Simulation summary

optB88-vdW//rev-vdW-DF2 gives the step HCOOH* + Cl* → HCOO* + HCl* on Mo(110) with a preadsorbed Cl coverage of 5.3 nm⁻² (1.12 nm² of surface per periodic cell) (remark: the same calculation in rev-vdW-DF2 missed its lab check on clean surfaces' barriers; only an estimate, as no saddle converged) an E_TS(covered) − E_TS(clean), both relative to the gas phase of 0.73 eV.
rev-vdW-DF2 predicts that the reaction Rh(acac)(cod)* → Rh(cyclo[CH2CH2CHCHCH2CHCHCH])(acac)* + H* on Rh(111) precovered with 5.7 NH per nm² (1.57 nm² cell, acac: acetylacetonate, cod: 1,5-cyclooctadiene) (remark: this method missed its lab check on clean surfaces' barriers; it binds differently on the clean surface) has an E_TS(covered) − E_TS(clean), both relative to the gas phase of 2.25 eV.
r2SCAN+rVV10//rev-vdW-DF2 predicts that the reaction NH3* → NH2* + H* on Ru(0001) precovered with 1.3 dmpd per nm² (1.59 nm² cell, dmpd: 2,4-dimethylpentadienyl) (remark: the same calculation in rev-vdW-DF2 missed its lab check on clean surfaces' barriers; the clean surface's cell may differ in width) has an E_TS(covered) − E_TS(clean), both relative to the gas phase of 0.22 eV.
optB88-vdW//rev-vdW-DF2 predicts that the reaction Cu(hfac)2* → Cu(CF3C(O)CC(CF3)O)(hfac)* + H* on Al-terminated θ-CuAl2(001) precovered with 21.9 Cu per nm² (1.83 nm² cell, hfac: hexafluoroacetylacetonate) (remark: the same calculation in rev-vdW-DF2 missed its lab check on clean surfaces' barriers; the surface itself rearranges; counts from the reactant's rearranged layer; the layer is metastable; it binds differently on the clean surface) has an E_TS(covered) − E_TS(clean), both relative to the gas phase of 2.46 eV.